{"formula": "Sc2Zr2O7", "sg": "C2/m", "xc": "HSE12", "calculated smallest direct gap [eV]": 6.543}
{"formula": "Y5Rh2Pt", "sg": "Fmmm", "case": "neutral platinum vacancy defect (Vac_Pt), 32-atom supercell", "xc": "r²SCAN", "density of states within about 0.4 eV of the Fermi level [states/eV per atom]": 0.831}
{"formula": "Mg3Pb4S7", "sg": "R-3m", "case": "neutral magnesium vacancy defect (Vac_Mg) (site 1 of 2), 42-atom cell, chemical potentials of the pure elements", "xc": "HSE06", "remark": "doubtful: it includes the strain energy of another functional's geometry", "formation energy [eV]": 4.43}
{"formula": "TlCu2InCl6", "sg": "R-3", "xc": "HSE06", "calculated widest gap near the Fermi level [eV]": 2.808, "calculated gap between filled and empty levels [eV]": 2.808}
{"formula": "SiP", "case": "germanium incorporated on the silicon sublattice (Ge_Si) in a sheet, 1/32 substitution", "xc": "HSEsol", "ionization energy [eV]": 6.48}
{"formula": "Ag3CuCo2Sn2", "sg": "R-3m", "case": "neutral copper on the cobalt site (Cu_Co), 32-atom supercell", "xc": "r²SCAN", "remark": "doubtful", "net spin moment of the cell [μB]": 10.97, "largest spin moment on one atom [μB]": 1.665}
{"formula": "TiTaW4(100)", "sg": "Cmmm", "case": "film 6.7 angstroms in thickness", "xc": "PBEsol", "surface energy [J/m2]": 3.25}
{"formula": "VAu3", "sg": "P4/nmm", "case": "(101) surface, 9.1 Å film", "xc": "HSE06", "remark": "doubtful: it includes the strain energy of another functional's geometry", "surface energy [J/m2]": 1.11}
{"formula": "BaAg3Sb2", "sg": "P-1", "xc": "r2SCAN+D3(BJ)", "density of states within about 0.4 eV of the Fermi level [states/eV per atom]": 0.212}
{"formula": "Sc4SbTeSe2", "sg": "P2/m", "xc": "HSE06", "density of states within about 0.4 eV of the Fermi level [states/eV per atom]": 0.405, "shear modulus (Hill average) [GPa]": 45.93, "Young's modulus (Hill average) [GPa]": 115.2, "Poisson's ratio (Hill average)": 0.254, "longitudinal speed of sound in a polycrystal [km/s]": 5.078, "transverse speed of sound in a polycrystal [km/s]": 2.914}
{"formula": "Co3Ni3Cu", "sg": "R3m", "xc": "r²SCAN", "density of states within about 0.4 eV of the Fermi level [states/eV per atom]": 0.908, "spin polarisation near the Fermi level [%]": -68.70, "largest spin moment on one atom [μB]": 1.948}
{"formula": "MgCdCu2O4", "sg": "Cmmm", "xc": "SOGGA", "remark": "doubtful: the cell and its end members may not have kept one structure", "energy of mixing from MgCd3O4 and MgCu3O4 in the Cmmm structure [meV/atom]": 25.25}